{"formula": "zirconium trisulfide (ZrS₃)", "sg": "P2₁/m, No. 11", "case": "Sn substituting for Zr, 1 out of 8", "xc": "HSE06+D3(BJ)", "substitution energy E_sub [eV]": 5.22}
{"formula": "TaNbW4", "sg": "P-3m1", "case": "(11-20) surface, 9.0 Å film", "xc": "SOGGA", "WF [eV]": 4.67}
{"formula": "Li2BaAsP", "sg": "Fmm2", "xc": "LDA (VWN)", "remark": "doubtful: it includes the strain energy of another functional's geometry", "formation energy referenced to the I4/mmm phases of Li₂BaAs₂ and Li₂BaP₂ [meV/atom]": 8.120}
{"formula": "Ga₃CuTi₃", "sg": "C2/m, No. 12", "xc": "LDA", "average DOS within approximately ±0.4 eV of the Fermi level [states/eV per atom]": 0.757}
{"formula": "CrBa₂O₃F", "sg": "P4/nmm, No. 129", "case": "(100) face, 5.9 Å thick", "xc": "PBEsol", "calculated band gap [eV]": 0.00}
{"formula": "alpha-PbO2-type germanium dioxide", "xc": "LAK", "lowest photon energy hν with α ≥ 10 μm⁻¹ [eV]": 5.797, "reflectance R at λ = 589 nm [%]": 10.47, "589 nm refractive index": 1.957, "k (589 nm)": 0.000, "193 nm refractive index": 2.222, "k (193 nm)": 0.258, "lab value": "GeO2 (amorphous): refractive index 1.607 (at 589 nm)"}
{"formula": "rhombohedral lithium niobate", "sg": "R3c, No. 161", "case": "Ag substituting for Li, 1 out of 8", "xc": "PBEsol", "substitution energy E_sub [eV]": 4.13}
{"formula": "Ag₅Pt₇", "sg": "P2/m, No. 10", "case": "(100) face, 11.9 Å thick", "xc": "HSE12s", "calculated band gap [eV]": 0.00}
{"formula": "V4Ni5", "sg": "I4/mmm", "case": "Cu substituting for Ni (next to 8 Ni and 4 V), 1 in 15", "xc": "HSE06", "average DOS within approximately ±0.4 eV of the Fermi level [states/eV per atom]": 0.693}
{"formula": "AgAu₃Pd₃", "sg": "P6₃/m, No. 176", "xc": "HSE06", "calculated band gap [eV]": 0.00}
{"formula": "Ga₂VZr₆", "case": "(10-10) slab, thickness: approx. 13 Å, indexing: ordered cell, substitution: Sn for outermost Ga", "xc": "LDA", "calculated band gap [eV]": 0.00}
{"formula": "ordered In₄.₅Ga₀.₅Sn", "sg": "P4/mmm, No. 123", "case": "neutral In-on-Sn antisite defect, cell size N_atoms = 24", "xc": "PBEsol", "average DOS within approximately ±0.4 eV of the Fermi level [states/eV per atom]": 0.483}